* tetragonal AlInAs$_2$(100) [zincblende (110)] with a cubic SrZrO$_3$(110) overlayer: r2SCAN+rVV10 work of separation 1.91 J/m², shortest distance across 1.78 Å, interface dipole -1.81 eV
* Be$_5$Au/Si(111) stack: DFT-r2SCAN interface energy 0.69 J/m²
* Zr$_5$Pb$_3$/Si(001) stack: r2SCAN with HSE06 band edges (remark: this method failed its lab check) electron barrier 0.26 eV, hole barrier 0.86 eV
* PdSn3 on AlGaN2(10-10): DFT-r2SCAN interface energy 1.49 J/m²
* a-Zn$_{0.7}$Sc$_{0.3}$O$_{1.15}$/4H-SiC: r2SCAN with hybrid band edges (remark: a learned potential made the glass; this method failed a lab check: barrier for electrons) electron barrier -1.008 eV
* largely disordered LuW deposited on a-HfO$_2$, with 7 O/nm² at the interface: r2SCAN with HSE06 band edges (remark: a learned potential made the glass; doubtful) hole barrier 4.599 eV
* face-centered cubic Ag(110) with a perovskite YScO$_3$(001) overlayer: r2SCAN+rVV10 (remark: an idealized interface; this method failed its lab check) inverse interface capacitance with relaxed ions -0.4 m²/F, added equivalent oxide thickness with relaxed ions -0.1 Å
* cubic ZnGa$_2$O$_4$(110)/cubic AlSb(110) interface: r2SCAN+rVV10 with HSE06 band edges valence offset (film less substrate) -3.49 eV, conduction offset (film less substrate) -0.62 eV
* cubic BaF$_2$(111) with a fluorite-type PtIn$_2$(111) overlayer: r2SCAN+rVV10 shortest distance across 2.37 Å, interface dipole 1.53 eV
* crystalline W$_3$AlN$_4$ deposited on a-Al$_2$O$_3$, with 4.5 O/nm² at the interface: r2SCAN with HSE06 band edges (remark: a learned potential made the glass; doubtful) hole barrier 3.643 eV
* magnesium incorporated on aluminum, gallium or indium sites at the interface between In$_{0.5}$Al$_{0.5}$P and the In$_{0.5}$Ga$_{0.5}$P(001) substrate, 1.55 × 10¹⁴ atoms per square centimeter: DFT-r2SCAN energy relative to the main interface site (in place of Al, in the first atomic layer of In0.5Al0.5P) 0.06 eV, energy relative to the main interface site (in place of In, in the interior of In0.5Al0.5P) 0.22 eV, energy relative to the main interface site (in place of Al, in the interior of In0.5Al0.5P) 0.12 eV
* hexagonal Ru(0001) with a cubic SiC$_2$N$_4$(111) (distorted by relaxation) overlayer: r2SCAN+rVV10 (remark: this method missed its lab check) electronic permittivity of the film along the normal 2.41
* TiN(001)/NaF(001): r2SCAN+rVV10 with HSE06 band edges electron barrier 2.18 eV
* AlAs$_{0.125}$P$_{0.75}$Sb$_{0.125}$/Sn$_{0.0625}$Ge$_{0.9375}$ interface (substrate: Ge(110)): HSE06 + spin-orbit coupling hole barrier from the first layer into the second -1.315 eV, calculated first layer's gap 1.677 eV, calculated second layer's gap 0.482 eV
* cubic MgAu(110) with a L10 MnPt(110) overlayer: r2SCAN+rVV10 work of separation 2.62 J/m², shortest distance across 2.57 Å, contact potential 0.41 eV
* iridium containing dissolved phosphorus at 800 kelvin: DFT-r2SCAN free energy of segregation to grain boundaries -1.868 eV, segregation energy at the deepest site -2.278 eV, volume added per dissolved atom 0.020 Å³